At the rev-vdW-DF2 level, BH3 on Cl/Rh(211) at an Cl precoverage of 5.6 atoms/nm² (A = 1.07 nm²) shows a shortest bond from adsorbate B to surface Rh of 2.12 Å, a shortest bond from adsorbate H to surface Rh of 1.78 Å and a longest B-H bond length within the adsorbate of 1.49 Å.